clean TiN(100) surface, C atom (bonded to 3 H and B) of intact adsorbed BMe3, coverage 0.86 per nm²; PBEsol ΔSCF on r2SCAN+rVV10 geometries (remark: not checked against measurements; the hole is probably overscreened in this small cell); core-level C 1s binding-energy shift (relative to C bonded to 3 H and B in gaseous BMe3, after adding the adsorbate-free surface's work function): -2.41 eV
Ir(111), with a quarter layer of O in fcc hollows (2×2), C atom (bonded to 2 H, N and C) of intact adsorbed HNEtMe, coverage 0.98 per nm²; RPBE ΔSCF on r2SCAN+rVV10 geometries (remark: not checked against measurements); core-level C 1s binding-energy shift (relative to C bonded to 2 H, N and C in gaseous HNEtMe, after adding the adsorbate-free surface's work function): -0.53 eV
structurally distorted (100)-oriented cubic TaN with a bare surface, C atom (bonded to 3 H and C; one of 2 alike) of intact adsorbed Ru(EtCp)2, coverage 0.65 per nm²; RPBE ΔSCF on r2SCAN+rVV10 geometries (remark: not checked against measurements; the thin slab distorts; the surface is metastable, as it has a lower form; a lower magnetic state wasn't used; partly dissociated, with a bond stretched by over 18%; the slab is probably too thin, so it may be 0.4 eV off; a bond of the surface opens; the hole is probably overscreened in this small cell; a charge-transfer final state, so the main line may lie higher); core-level C 1s binding-energy shift (relative to C bonded to 3 H and C in gaseous Ru(EtCp)2, after adding the adsorbate-free surface's work function): -1.16 eV
bare Mo(110), C atom (in C10H24N3W; bonded to N and 3 C; one of 2 alike) of reacted W(NtBu)2(NMe2)2 (split into C10H24N3W (on Mo) and C2H6N (on Mo)), coverage 0.65 per nm²; RPBE ΔSCF on r2SCAN+rVV10 geometries (remark: not checked against measurements; other products may be lower); core-level C 1s binding-energy shift (relative to C bonded to N and 3 C in gaseous W(NtBu)2(NMe2)2, after adding the adsorbate-free surface's work function): -0.36 eV
amorphous SiO2 with 4.1 OH per nm², C atom (in C4H11O2Si; bonded to 3 H and O) of the adsorbed product of the step O-Si(nPr)(OMe)2* + H2O → O-Si(nPr)(OH)(OMe)* + MeOH (earlier: Si(nPr)(OMe)3 binds at O-H and loses OMe as MeOH), coverage 0.69 per nm²; r2SCAN ΔSCF on r2SCAN+rVV10 geometries (remark: not checked against measurements; one small patch, and a learned potential made the glass; the surface is metastable, as it has a lower form; the product may have lower forms); core-level C 1s binding-energy shift (relative to C bonded to 3 H and O in gaseous Si(nPr)(OMe)3, a mean over 3 such atoms): -0.10 eV; initial-state part of the C 1s shift (relative to C bonded to 3 H and O in gaseous Si(nPr)(OMe)3, a mean over 3 such atoms): 0.41 eV; final-state (screening) part of the C 1s shift (relative to C bonded to 3 H and O in gaseous Si(nPr)(OMe)3, a mean over 3 such atoms): -0.51 eV
a-Al2O3 functionalized with OH at 7.2 groups/nm², C atom (bonded to 2 H, C and P) of intact adsorbed BuPO3H2, coverage 0.45 per nm²; HSE06 ΔSCF on r2SCAN+rVV10 geometries (remark: not checked against measurements; one small patch, and a learned potential made the glass; the surface is metastable, as it has a lower form); core-level C 1s binding-energy shift (relative to C bonded to 2 H, C and P in gaseous BuPO3H2): -0.14 eV
clean wz-ZnO(10-10) surface, C atom (in C9H21O3Ti; bonded to 3 H and C; C-C 1.52 Å; one of 2 alike) of the adsorbed product of the step Ti(OiPr)4 → Ti(OiPr)3* + OiPr*, coverage 0.75 per nm²; r2SCAN ΔSCF on r2SCAN+rVV10 geometries (remark: not checked against measurements; the product may have lower forms); core-level C 1s binding-energy shift (relative to C bonded to 3 H and C in gaseous Ti(OiPr)4): 0.63 eV; initial-state part of the C 1s shift (relative to C bonded to 3 H and C in gaseous Ti(OiPr)4): 1.47 eV; final-state (screening) part of the C 1s shift (relative to C bonded to 3 H and C in gaseous Ti(OiPr)4): -0.84 eV
4H-carborundum, carbon-site fluorine neighboring silicon-site titanium (F_{C}–Ti_{Si}), 4H polytype, charge +1, on the C site with 4 Si at 1.88 to 1.90 Å and the Si site with 4 C at 1.88 to 1.89 Å, atom: C with 3 Si at 1.86 to 1.88 Å and 1 Ti at 1.98 Å, 2.0 Å from the defect; PBEsol ΔSCF on r2SCAN geometries (remark: such values missed their lab check); ΔE_B(C 1s) relative to the same site in the perfect lattice: -0.04 eV; ΔE_B(C 1s) relative to the perfect-crystal C site average: -0.06 eV
bare Ta(110) surface, C atom (in C3H9Si; bonded to 3 H and Si) of the adsorbed product of the step SiHMe3 → SiMe3* + H*, coverage 0.81 per nm²; RPBE ΔSCF on r2SCAN+rVV10 geometries (remark: not checked against measurements; the product may have lower forms); core-level C 1s binding-energy shift (relative to C bonded to 3 H and Si in gaseous SiHMe3, after adding the adsorbate-free surface's work function): -1.36 eV
molybdenite (moly disulfide) [P6_3/mmc], sulfur-site carbon neighboring molybdenum-site rhenium (C_{S}–Re_{Mo}), 2H polytype, at the measured lattice, charge -1, atom: C with 1 Re at 1.97 Å and 2 Mo at 2.05 Å, part of the defect; r2SCAN ΔSCF (remark: such values missed their lab check); C 1s core-level shift with respect to C_S in the -2 charge state: 0.70 eV; initial-state component of the C 1s XPS chemical shift, referenced to carbon substituting for sulfur in the -2 charge state: 0.67 eV; final-state contribution to the C 1s core-level shift relative to C on the S site in charge state -2: 0.03 eV
bare Co(0001), C atom (in CH3; bonded to 3 H, and to 3 Co of the surface) of the adsorbed product of the step AlMe3 → AlMe2* + Me*, coverage 1.19 per nm²; RPBE ΔSCF on r2SCAN+rVV10 geometries (remark: not checked against measurements; the product may have lower forms); ΔBE(C 1s) vs. C bonded to 3 H and Al in AlMe3(g) (adsorbate-free surface work function added): -0.80 eV
4H-SiC(1-100)/SiO2 interface structure, C atom (bonded to 4 Si at 1.84 to 1.92 Å; 3.1 Å from the defect's centre; 1.9 Å into the 4H-SiC from the interface) at a C vacancy (charge +2; 3.7 Å into the 4H-SiC from the interface) in a stack; HSE06 ΔSCF (remark: atoms' shifts narrowly missed their lab check; one small model of the interface); C 1s binding energy minus its average over interior sites of the 4H-SiC without the defect: 1.26 eV
GaN(0001), with NH2 on three in four of the top Ga atoms and NH3 on the rest, C atom (in C5HF6O2, which has no bond to the surface; bonded to H and 2 C) of reacted hexafluoroacetylacetone (enol) (split into C5HF6O2 (with no bond to the surface) and H (on N)), coverage 0.95 per nm²; PBEsol ΔSCF on r2SCAN+rVV10 geometries (remark: not checked against measurements; the slab has an unscreened polarization field; other products may be lower); C 1s core-level shift (CLS) referenced to C bonded to H and 2 C atoms in gas-phase hexafluoroacetylacetone (Hhfac): -3.39 eV
clean (-111)-oriented monoclinic HfO2 surface, C atom (in C2H6ClSi; bonded to 3 H and Si; one of 2 alike) of reacted SiMe2Cl2 (split into C2H6ClSi (on Hf and O) and Cl (on Hf)), coverage 0.76 per nm²; r2SCAN ΔSCF on r2SCAN+rVV10 geometries (remark: not checked against measurements; other products may be lower); core-level C 1s binding-energy shift (relative to C bonded to 3 H and Si in gaseous SiMe2Cl2): -0.75 eV; initial-state part of the C 1s shift (relative to C bonded to 3 H and Si in gaseous SiMe2Cl2): 0.22 eV; final-state (screening) part of the C 1s shift (relative to C bonded to 3 H and Si in gaseous SiMe2Cl2): -0.97 eV
hydroxylated monoclinic ZrO2 (-111) facet with 4.5 μ-OH groups per nm², C atom (bonded to 3 H and O; one of 3 alike) of intact adsorbed Si(nPr)(OMe)3, coverage 0.75 per nm²; r2SCAN ΔSCF on r2SCAN+rVV10 geometries (remark: not checked against measurements; a bond of the surface opens); core-level C 1s binding-energy shift (relative to C bonded to 3 H and O in gaseous Si(nPr)(OMe)3, a mean over 3 such atoms): -0.47 eV; initial-state part of the C 1s shift (relative to C bonded to 3 H and O in gaseous Si(nPr)(OMe)3, a mean over 3 such atoms): 0.81 eV; final-state (screening) part of the C 1s shift (relative to C bonded to 3 H and O in gaseous Si(nPr)(OMe)3, a mean over 3 such atoms): -1.28 eV
Ru(0001)-p(2×2)-O (θ = 1/4, hcp sites), C atom (bonded to 2 H, N and C; one of 2 alike) of intact adsorbed HNEt2, coverage 0.99 per nm²; r2SCAN ΔSCF on r2SCAN+rVV10 geometries (remark: not checked against measurements); core-level C 1s binding-energy shift (relative to C bonded to 2 H, N and C in gaseous HNEt2, after adding the adsorbate-free surface's work function): -0.61 eV; initial-state part of the C 1s shift (relative to C bonded to 2 H, N and C in gaseous HNEt2, after adding the adsorbate-free surface's work function): 1.43 eV; final-state (screening) part of the C 1s shift (relative to C bonded to 2 H, N and C in gaseous HNEt2, after adding the adsorbate-free surface's work function): -2.04 eV
cubic diamond (carbon), substitutional beryllium atom neighboring a substitutional silicon atom (Be_{C}–Si_{C}), charge 0, atom: C with 3 C at 1.52 to 1.54 Å and 1 Si at 1.80 Å, 1.8 Å from the defect; PBEsol ΔSCF on r2SCAN geometries (remark: such values missed their lab check; one k-point can split like atoms by about 0.3 eV); C 1s binding energy shift with respect to the pristine bulk: -1.32 eV
bare Cu(111), C atom (bonded to 3 H and C) of intact adsorbed BuPO3H2, coverage 0.67 per nm²; r2SCAN ΔSCF on r2SCAN+rVV10 geometries (remark: not checked against measurements); core-level C 1s binding-energy shift (relative to C bonded to 3 H and C in gaseous BuPO3H2, after adding the adsorbate-free surface's work function): -1.25 eV; initial-state part of the C 1s shift (relative to C bonded to 3 H and C in gaseous BuPO3H2, after adding the adsorbate-free surface's work function): 0.53 eV; final-state (screening) part of the C 1s shift (relative to C bonded to 3 H and C in gaseous BuPO3H2, after adding the adsorbate-free surface's work function): -1.78 eV
clean AlN(10-10) surface, C atom (bonded to O and 2 C, and to N of the surface) of intact adsorbed hexafluoroacetylacetone (enol), coverage 1.08 per nm²; PBEsol ΔSCF on r2SCAN+rVV10 geometries (remark: not checked against measurements; at best metastable, as a reacted form is lower); relative C 1s binding energy (zero at C bonded to O and 2 C in Hhfac vapour, 1.31, 1.36 and 1.52 Å from the neighbouring heavy atoms): -0.98 eV
clean bixbyite In2O3(111) surface, C atom (bonded to O and 2 C, and to O of the surface) of intact adsorbed hexafluoroacetylacetone (enol), coverage 0.56 per nm²; PBEsol ΔSCF on r2SCAN+rVV10 geometries (remark: not checked against measurements); relative C 1s binding energy (zero at C bonded to O and 2 C in Hhfac vapour, 1.23, 1.43 and 1.54 Å from the neighbouring heavy atoms): -0.86 eV
clean rutile TiO2(110) surface, C atom (in CH3; bonded to 3 H, and to Ti of the surface) of the adsorbed product of the step AlMe3 → AlMe2* + Me*, coverage 0.87 per nm²; PBEsol ΔSCF on r2SCAN+rVV10 geometries (remark: not checked against measurements; the product may have lower forms); C 1s XPS chemical shift vs. gas-phase Al(CH3)3 (its C bonded to 3 H and Al): -1.19 eV
amorphous Ta2O5 with 4.7 OH per nm², C atom (in C2H6AlO; bonded to 3 H and C) of the adsorbed product of the step O-AlEt2* + H2O → O-AlEt(OH)* + C2H6 (earlier: AlEt3 monomer binds at O-H and loses Et as C2H6), coverage 0.79 per nm²; r2SCAN ΔSCF on r2SCAN+rVV10 geometries (remark: not checked against measurements; one small patch, and a learned potential made the glass; the surface is metastable, as it has a lower form; the product may have lower forms); shift in carbon 1s binding energy from that of carbon bonded to 3 H and one C in the gas-phase AlEt3 monomer: -1.25 eV; C 1s initial-state shift with respect to C bound to 3 H and C in the gas-phase AlEt3 molecule: -0.25 eV; final-state component of the C 1s core-level shift (CLS) vs. C bonded to 3 H and C in gas-phase triethylaluminum: -1.00 eV
bare InP(110), C atom (in C6H18N3Sn; bonded to 3 H and N; C-N 1.45 Å; one of 4 alike) of reacted Sn(NMe2)4 (split into C6H18N3Sn (on In) and C2H6N (on P)), coverage 0.68 per nm²; r2SCAN ΔSCF on r2SCAN+rVV10 geometries (remark: not checked against measurements; other products may be lower); ΔBE(C 1s) relative to C bound to 3 H and N in TDMASn vapor: -0.69 eV; C 1s XPS binding energy shift due to initial-state effects, relative to C attached to 3 H and N in tetrakis(dimethylamino)tin (TDMASn) vapor: 0.35 eV; screening part of the carbon 1s chemical shift, ref. C bound to 3 H and N in gaseous TDMASn: -1.04 eV
Si(100)-(2×1), with one NH2 and one H on each dimer, and every NH2 on the same side of the row, C atom (bonded to 3 H and C; one of 2 alike) of intact adsorbed AlMe2(OiPr), coverage 0.85 per nm²; PBEsol ΔSCF on r2SCAN+rVV10 geometries (remark: not checked against measurements); C 1s binding energy shift relative to C bonded to 3 H and C in gas-phase AlMe2(OiPr): -1.54 eV
(2×1)-reconstructed Ge(100) surface with one Ge–OH and one Ge–H per dimer, all Ge–OH on the same side of the row, C atom (in C4H12NSi; bonded to 2 H, N and C; one of 2 alike) of the adsorbed product of the step O-H* + SiH2(NEt2)2 → O-SiH2(NEt2)* + HNEt2, coverage 0.78 per nm²; PBEsol ΔSCF on r2SCAN+rVV10 geometries (remark: not checked against measurements; the product may have lower forms); ΔE_B C 1s (ref. C bonded to 2 H, N and C in gaseous BDEAS): -0.70 eV
clean RuAl(110) surface, C atom (bonded to 3 C and Ru; C-C 1.43 to 1.52 Å, C-Ru 2.23 Å) of intact adsorbed (2,4-dimethylpentadienyl)(ethylcyclopentadienyl)ruthenium, coverage 1.00 per nm²; RPBE ΔSCF on r2SCAN+rVV10 geometries (remark: not checked against measurements; partly dissociated, with a bond stretched by over 18%); core-level C 1s binding-energy shift (relative to C bonded to 3 C and Ru in gaseous Ru(EtCp)(dmpd), 1.43, 1.43, 1.50 and 2.15 Å from its heavy neighbours, after adding the adsorbate-free surface's work function): -1.25 eV